| compound | method | remark | dissociation energy at 0 K [eV] |
|---|---|---|---|
| unimolecular decomposition of the free ZrClBr2 cation to Cl + ZrBr2⁺ | ωB97M-V//ωB97X-D3(BJ) | not checked against measurements | 4.59 |